Computed values

## HfO2 (space group Pca21), La on Hf's site next to interstitial H, charge -1, spin 1/2, about C1 symmetry, nucleus: La with 8 O at 2.26 to 3.02 Å and 1 H at 2.34 Å, part of the defect, 2.34 Å from the atom with the most spin
hybrid DFT (HSE06) results
remark: this charge is never the stable one; the electron may be partly the host's own
site spin magnetisation (Voronoi-cell integration): 0.006 electrons
p contribution to the site's PAW-sphere spin magnetisation: 0.001 electrons
Nd↑ − Nd↓ in the atom's PAW sphere: 0.001 electrons
atomic f spin population ρf (PAW sphere): 0.004 electrons

## zinc-blende SiC, point defect Be_Si, 3C polytype, charge -1, spin 1/2, about C3v symmetry, nucleus: Si with 4 C at 1.86 to 1.90 Å, 1.86 Å from the atom with the most spin, mean of 3 alike
hybrid DFT (HSE06) results
site spin magnetisation (Voronoi-cell integration): 0.005 electrons
local s-channel spin population (PAW-sphere projection): -0.003 electrons
p contribution to the site's PAW-sphere spin magnetisation: -0.007 electrons
Nd↑ − Nd↓ in the atom's PAW sphere: 0.010 electrons